We ran DFT-PBEsol on a substitutional As impurity at the P site in NaAg₂PS₄ [I4̄2m] (1 of 4 replaced) and found that its ΔE_sub is 1.0 eV.
We ran DFT-r2SCAN on a substitutional S impurity at the As site (site 1 of 3) in In₃Ga₂AlAs₆ [P1] (1 of 18 replaced) (remark: doubtful) and found that its ΔE_sub is 0.2 eV.
When Al substituting for Sn (site 2 of 2) in Ag2Sn3Se8 [C2/m] (1 in 6) is calculated with PET-OMAD-S (machine-learned potential), the ΔE_sub is -0.9 eV.
When a substitutional Sc impurity at the Zr site (site 1 of 3) in HfZr₃S₇Se [P3m1] (1 of 9 replaced) is calculated with rev-vdW-DF2, the ΔE_sub is 0.5 eV.
We ran DFT-r2SCAN on a substitutional Zn impurity at the Pd site (site 3 of 3) in PtPd₅GeSi₂ [Amm2] (1 of 20 replaced) and found that its ΔE_sub is 0.7 eV.
When a substitutional Al impurity at the Zn site (site 3 of 3) in CdZn₆O₇ [Imm2] (1 of 12 replaced) is calculated with DFT-PBEsol, the ΔE_sub is -3.3 eV.
We ran PET-OMAD-S (machine-learned potential) on I substituting for Te in 1T-SiTe2 [P-3m1] (1 in 36) (remark: doubtful: it includes the strain energy of another functional's geometry) and found that its ΔE_sub is -0.5 eV.
We ran r2SCAN+D3(BJ) on a substitutional Mg impurity at the Ge site in germanium disulfide [P4₂/nmc] (1 of 8 replaced) (remark: doubtful) and found that its ΔE_sub is 0.1 eV.